Q: What does r2SCAN give for Ga12NiLa4 (space group Im-3m, cubic)?
A: The mean Bader effective charge QB of La is 1.28 e, the mean Bader effective charge QB of Ni is -0.38 e and the mean Bader effective charge QB of Ga is -0.40 e.

Task: estimate the r2SCAN result for GaZnCu (space group F-43m, cubic).
Answer: mean Bader effective charge QB of Cu -0.45 e, mean Bader effective charge QB of Zn 0.24 e and mean Bader effective charge QB of Ga 0.21 e

Q: What does r2SCAN give for AuCuCa2Sb2 (space group Pm, monoclinic)?
A: The mean Bader effective charge QB of Ca is 1.40 e, the mean Bader effective charge QB of Cu is -0.36 e, the mean Bader effective charge QB of Au is -1.00 e and the mean Bader effective charge QB of Sb is -0.72 e.

Q: What does r2SCAN give for Sn4CuPd3Sr2 (space group P-4m2, tetragonal)?
A: The mean Bader effective charge QB of Sr is 1.42 e, the mean Bader effective charge QB of Pd is -0.93 e, the mean Bader effective charge QB of Cu is -0.32 e and the mean Bader effective charge QB of Sn is 0.07 e.

Task: estimate the r²SCAN+rVV10 result for C18H14N2O4S (space group P-1, triclinic).
Answer: mean Bader effective charge QB of C 0.28 e, mean Bader effective charge QB of H 0.17 e, mean Bader effective charge QB of O -1.24 e, mean Bader effective charge QB of N -1.33 e and mean Bader effective charge QB of S 0.21 e

Task: estimate the r2SCAN result for Fe2CoSe4 (space group C2/m, monoclinic).
Answer: mean Bader effective charge QB of Co 0.61 e, mean Bader effective charge QB of Fe 0.86 e and mean Bader effective charge QB of Se -0.58 e

Q: What does r²SCAN+rVV10 give for Pu2YK3Te6 (space group C2/m, monoclinic)?
A: The mean Bader effective charge QB of K is 0.79 e, the mean Bader effective charge QB of Y is 1.88 e, the mean Bader effective charge QB of Pu is 1.62 e and the mean Bader effective charge QB of Te is -1.25 e.

Q: What does r2SCAN give for Rh12Y2Ge7 (space group P-6, hexagonal)?
A: The mean Bader effective charge QB of Y is 1.81 e, the mean Bader effective charge QB of Rh is -0.46 e and the mean Bader effective charge QB of Ge is 0.27 e.